First-principles data

r2SCAN predicts that Fe2Co2Al3Si in #123 (ordering with P4/mmm symmetry, 17% of pairs unlike) (remark: doubtful: it includes the strain energy of another functional's geometry) has a ΔE relative to the P4/mmm ordered structure (8% unlike pairs) of 29.72 meV per atom.